When VO$_{2}$F (Imma) (at the lattice parameters of TaO$_{2}$F) is calculated with GAM, the calculated E$_{g}$ (direct) is 0.166 eV.

We ran B3LYP+SOC on Ga$_{2}$Ge$_{2}$O$_{7}$ (C2/m) and found that its calculated E$_{g}$ (direct) is 4.833 eV.

We ran r2SCAN+D3(BJ) on CdI2-type SiS$_{2}$ (+1.5% isotropic strain within the (0001) plane) and found that its calculated E$_{g}$ (direct) is 2.288 eV.

When lead zinc sulfide (Pb$_{2}$ZnS$_{3}$) (C2/m) is calculated with HSE, the calculated E$_{g}$ (direct) is 1.957 eV.

When AlScIn2N4 (Cm) is calculated with LDA, the calculated E$_{g}$ (direct) is 1.871 eV.

When Rb$_{2}$CaCl$_{2}$I$_{2}$ (I4/mmm) (+2% (001) biaxial strain, out-of-plane dimension fixed) is calculated with LDA, the calculated E$_{g}$ (direct) is 3.895 eV.

When Ga$_{2}$B$_{2}$P$_{3}$Sb (R3m) (at the lattice parameters of Al$_{2}$B$_{2}$P$_{3}$Sb) is calculated with LDA, the calculated E$_{g}$ (direct) is 0.597 eV.

When aluminum bromide (AlBr$_{2}$) (C2/m) is calculated with HSE06+D3, the calculated E$_{g}$ (direct) is 4.532 eV.

When zinc aluminum hafnium oxide (ZnAl$_{2}$HfO$_{6}$) (R3) is calculated with HSE, the calculated E$_{g}$ (direct) is 6.203 eV.

We ran DD-r2SCANH on In$_{2}$SeBr$_{4}$ (I4/mmm) and found that its calculated E$_{g}$ (direct) is 2.973 eV.

When potassium tin hafnium selenide (K$_{2}$SnHfSe$_{4}$) (P2/m) (+3.38% [100]/[010] shear strain) is calculated with HSE, the calculated E$_{g}$ (direct) is 0.786 eV.

When scheelite-type BaWO4 (I41/a) (at 6 GPa) is calculated with GGA-PBEsol, the calculated E$_{g}$ (direct) is 4.736 eV.